Computed values

| crystal | space group | case | functional | remark | result |
|---|---|---|---|---|---|
| bulk GaAs (F-43m) in which 1.56% of the gallium sites are occupied by tin (impurity density 3.4×10²⁰ cm⁻³) | - | without spin-orbit coupling, periodic arrangement of neutral dopant atoms, undoped bulk r2SCAN cell dimensions | LAK on r²SCAN geometries | not checked against measurements | Fermi level above the conduction band edge (undoped host with as many electrons in rigid bands) 0.479 eV; density of states at the Fermi level (undoped host with as many electrons in rigid bands) 2.5e+21 per eV per cm³ |
| Ru | No. 194 | free-standing (0001) nanofilm (thickness 1.07 nm), slab of 5 atomic layers, ordered O adlayer (7.9 atoms/nm²) on the top surface, 300 K, transport along [1-100] | RPBE on rescaled r²SCAN geometries | not checked against measurements | ballistic conductance per width (Fermi level shifted by -0.2 eV) 18.4 G₀/nm; ballistic conductance per width (Fermi level shifted by -0.1 eV) 18.3 G₀/nm; ballistic conductance per width (Fermi level shifted by +0.1 eV) 19.6 G₀/nm; ballistic conductance per width (Fermi level shifted by +0.2 eV) 20.3 G₀/nm |
| non-crystalline InGaZnO4 formed by cooling at 270 kelvin per picosecond | - | O atom (bonded to 1 In and 2 Ga at 1.93 to 2.18 Å), melt-quench model no. 1, without defects | DFT-r2SCAN | such values missed their lab check; a learned potential made the glass | quadrupole coupling C_Q of ¹⁷O 4.32 MHz; field-gradient asymmetry η 0.65 |
| gaseous SnHI2 | - | name: hydridodiiodotin | CCSD(T)//ωB97X-D3(BJ) | not checked against measurements | vertical ionization energy 8.16 eV; adiabatic ionization energy 7.56 eV; adiabatic electron affinity 3.36 eV |